Simulation summary

Crystal & Symmetry & Case & measured & Functional & Remark & Largest spin moment on one atom [μB] \\
\hline
ordered SnSe1.5S0.5 & - & Ga incorporated on the Sn sublattice (GaSn) (next to 6 Se) in a sheet, substituted fraction x = 1/12 & - & DFT (PBEsol) & - & 0.076 \\
Li2CoTiO4 & C2/m & - & - & HSE06 hybrid DFT & - & 2.606 \\
Na2ReIBr5 & - & isolated sheet & - & HSE06 hybrid DFT & - & 2.655 \\
WVS3Se & P3m1 & Bi incorporated on the Se sublattice (Bi_{Se}), substituted fraction x = 1/4 & - & DFT-LDA & - & 0.001 \\
NaLiMnTa3O8 & R3m & - & - & r2SCAN meta-GGA & - & 4.281 \\
cobalt orthosilicate & Fd-3m & - & Co2SiO4 (olivine, Pnma): ordered moment = 3.37 μB (single crystal, for Co, 2.5 K, Co2 site (x,1/4,z), total moment, single-crystal neutron diffraction) & HSE03 & - & 2.666 \\
rhombohedral FeF3 & R-3c & - & ordered moment = 4.45 μB (rhombohedral, for Fe, neutron diffraction) & DFT (PBEsol) & not the ground state; doubtful & 4.178 \\
MgFeClI3 & - & sheet & - & DFT (PBEsol) & - & 3.375 \\
Ag2Cr3Se5STe & P31m & - & - & DFT (PBEsol) & - & 0.592 \\
AgCrSeTe & R3m & - & - & DFT (PBEsol) & - & 3.138 \\
Co2NiCl5Br & Cm & - & - & r2SCAN0 & - & 2.719 \\
Mg3FeF8 & Cmmm & - & - & DFT (PBEsol) & - & 3.651 \\